{"formula": "orthorhombic Ir4NiPd4", "sg": "Imm2", "xc": "DFT (LDA)", "remark": "doubtful: it includes the strain energy of another functional's geometry", "energy of mixing from Ir4Ni5 and Ir4Pd5 in the I4/mmm structure [meV/atom]": 15.62}